Simulation summary

Hf3ZrGaSi in C2; r2SCAN; average distance d<sub>avg</sub> from Zr to the 15 nearest atoms 3.210 angstrom; average distance d<sub>avg</sub> from Hf to the 15 nearest atoms 3.209 angstrom
Hf<sub>3</sub>ZrCo<sub>4</sub>Zn<sub>4</sub> in Cm; r2SCAN; average distance d<sub>avg</sub> from Zr to the 15 nearest atoms 2.958 angstrom; average distance d<sub>avg</sub> from Hf to the 15 nearest atoms 2.954 angstrom
HfZrTiPtAu2Al3 in Pm; r2SCAN; average distance d<sub>avg</sub> from Zr to the 15 nearest atoms 3.140 angstrom; average distance d<sub>avg</sub> from Ti to the 15 nearest atoms 3.113 angstrom
Zr<sub>2</sub>Fe<sub>2</sub>Cu in C2/c; r2SCAN; average distance d<sub>avg</sub> from Zr to the 15 nearest atoms 2.977 angstrom